Within PBE0-D3(BJ)//ωB97X-D3(BJ) (ωB97X-V for some structures), the gas-phase ligand exchange Ru(Me-amd)2(CO)2 + SiH2Cl2 → Ru(Me-amd)Cl(CO)2 + SiH2ClN(C(CH3)(NCH3))(CH3) (Me-amd: N,N'-dimethylacetamidinate) (remark: not checked against measurements) is found to have a ΔH_rxn at 298 K of 36.7 kJ/mol. the gas-phase reaction Ni(iPr-dad)2 → Ni(iPr-dad) + iPr-dad (iPr-dad: 1,4-diisopropyl-1,4-diazabutadiene) was studied in ωB97M(2)//PBE0-D3(BJ) (remark: not checked against measurements; a ground state's spin is unsure), where its enthalpy of reaction at 298 K equals 223.3 kJ/mol. Within PBE0-D3(BJ)//ωB97X-D3(BJ), the gas-phase reaction MoO2Br2 + Si(OH)2(OSiH3)2 → MoO(OSi(OH)(OSiH3)2)(OH)Br2 (second reactant: a molecular model of a geminal silanol; surface modeled: silica) (remark: not checked against measurements) is found to have a ΔH_rxn at 298 K of -33.5 kJ/mol. the abstraction SiH2I2(g) + CH3(g) → SiHI2(g) + CH4(g) was studied in PW6B95-D3(BJ)//ωB97X-D3(BJ), where its ΔH_rxn at 298 K equals -85.1 kJ/mol. Within PBE0-D3(BJ), the gas-phase reaction RhBr3 + H2 → RhHBr2 + HBr (remark: not checked against measurements; a ground state's spin is unsure) is found to have an enthalpy of reaction at 298 K of 17.3 kJ/mol and a ΔS_rxn at 298 K and 1 bar of 35 J/(mol K). the gas-phase abstraction RhCl3 + SiCl3 → RhCl2 + SiCl4 was studied in r2SCAN-D4//ωB97X-D3(BJ) (remark: the same calculation in ωB97M-V missed its lab check on transition metals' reaction enthalpies; a ground state's spin is unsure), where its ΔH_rxn at 298 K equals -220.8 kJ/mol. Within ωB97M-V//PBE0-D3(BJ), the gas-phase reaction MoO2I2 + SiH4 → MoO2HI + SiH3I (remark: not checked against measurements) is found to have an enthalpy of reaction at 298 K of 54.4 kJ/mol, a reaction Gibbs free energy at 298 K and 1 bar of 47 kJ/mol, a reaction Gibbs free energy at 500 K and 1 bar of 40 kJ/mol and a reaction Gibbs free energy at 700 K and 1 bar of 34 kJ/mol. the gas-phase reaction Al(vinyl)3 → AlH(vinyl)2 + C2H2 was studied in ωB97M(2)//PBE0-D3(BJ) (remark: not checked against measurements), where its enthalpy of reaction at 298 K equals 176.6 kJ/mol. Within PW6B95-D3(BJ)//ωB97X-D3(BJ), the reaction of NbCl5 with SiHCl3 to form Nb(SiCl3)Cl4 and HCl in the gas phase (remark: not checked against measurements) is found to have a ΔH_rxn at 298 K of 88.6 kJ/mol. Within ωB97M(2)//PBE0-D3(BJ), the gas-phase reaction GaH2Et → GaH + C2H6 (remark: not checked against measurements) is found to have an enthalpy of reaction at 298 K of 43.4 kJ/mol. Within r2SCAN+rVV10//PBE0-D3(BJ), the gas-phase reaction CH3CCC(CH3)O → CH3CCCO + CH3 is found to have an enthalpy of reaction at 298 K of 305.5 kJ/mol. the gas-phase reaction cyclo[CH2CHCHCH2CHCHCHCH] → cyclo[CHCHCHCHCHCHCHCH] + H2 was studied in ωB97M(2)//PBE0-D3(BJ) (remark: not checked against measurements), where its enthalpy of reaction at 298 K equals 98.5 kJ/mol. Within CCSD(T)//ωB97X-D3(BJ), the gas-phase oxidative addition IrCp + SiH4 → IrH(SiH3)Cp (remark: the same calculation in ωB97M-V missed its lab check on transition metals' reaction enthalpies; strong spin-orbit coupling is left out) is found to have a ΔH_rxn at 298 K of -310.6 kJ/mol. Within ωB97M-V//PBE0-D3(BJ), the gas-phase reaction BiH2(NHMe) → BiH3 + HN=CH2 (remark: not checked against measurements) is found to have an enthalpy of reaction at 298 K of 75.1 kJ/mol, a reaction Gibbs free energy at 298 K and 1 bar of 33 kJ/mol, a reaction Gibbs free energy at 500 K and 1 bar of 4 kJ/mol and a reaction Gibbs free energy at 700 K and 1 bar of -24 kJ/mol. Within optB88-vdW//PBE0-D3(BJ), the gas-phase reaction Al(CH3CH(CH2)CH3)2Br → Al(CH3CH(CH2)CH3)(CH3CHCH2)Br + CH3 (remark: not checked against measurements) is found to have an enthalpy of reaction at 298 K of 301.2 kJ/mol. Within PBE0-D3(BJ)//ωB97X-D3(BJ), the gas-phase oxidative addition of H2O to Rh(CH2CHCH2)(CO) to form RhH(CH2CHCH2)(OH)(CO) (remark: the same calculation in ωB97M-V missed its lab check on transition metals' reaction enthalpies) is found to have a ΔH_rxn at 298 K of 17.3 kJ/mol. Within PBE0-D3(BJ), the gas-phase reaction AsEt3 + NH3 → AsEt2(NH2) + C2H6 (remark: not checked against measurements) is found to have an enthalpy of reaction at 298 K of -3.8 kJ/mol and a ΔS_rxn at 298 K and 1 bar of 12 J/(mol K). Within r2SCAN-D4//PBE0-D3(BJ), the gas-phase reaction SiH3Cl → SiH2 + HCl is found to have an enthalpy of reaction at 298 K of 332.5 kJ/mol. Within CCSD(T)//ωB97X-D3(BJ), the gas-phase reaction MoOF4 + Si(NH2)3 → MoOF3 + SiF(NH2)3 (second reactant: a molecular model of a K centre, which is a threefold Si with an unpaired electron; surface modeled: silicon nitride) (remark: not checked against measurements; the pair has a much lower bound form, so the molecule may stay on the site instead) is found to have a ΔH_rxn at 298 K of -264.1 kJ/mol. the bimolecular gas-phase addition step CH3OH + MoO2F2 → Mo(OHCH2O)(OH)F2 was studied in ωB97M-V//ωB97X-D3(BJ) (remark: not checked against measurements), where its ΔH_rxn at 298 K equals 25.5 kJ/mol, its reaction Gibbs free energy (T = 100 °C, p = 1 bar) equals 80.7 kJ/mol, its reaction Gibbs free energy (T = 200 °C, p = 1 bar) equals 95.6 kJ/mol, its reaction Gibbs free energy (T = 300 °C, p = 1 bar) equals 110.2 kJ/mol and its reaction Gibbs free energy (T = 400 °C, p = 1 bar) equals 124.6 kJ/mol. Within CCSD(T)//ωB97X-D3(BJ), the gas-phase silylation CuI + Si2H6 → Cu(SiH3) + SiH3I (remark: not checked against measurements) is found to have a ΔH_rxn at 298 K of 30.5 kJ/mol. Within ωB97M(2)//PBE0-D3(BJ), the gas-phase reaction Sb(OEt)3 + NH3 → Sb(NH2)(OEt)2 + EtOH (remark: not checked against measurements) is found to have an enthalpy of reaction at 298 K of 36.4 kJ/mol. Within PBE0-D3(BJ), the gas-phase reaction PBr3 + NH3 → PBr2(NH2) + HBr (remark: not checked against measurements) is found to have an enthalpy of reaction at 298 K of 8.1 kJ/mol and a ΔS_rxn at 298 K and 1 bar of 9 J/(mol K). the gas-phase ligand exchange WCl6 + SiH2Cl2 → WHCl5 + SiHCl3 was studied in CCSD(T)//ωB97X-D3(BJ) (remark: not checked against measurements), where its ΔH_rxn at 298 K equals -15.5 kJ/mol.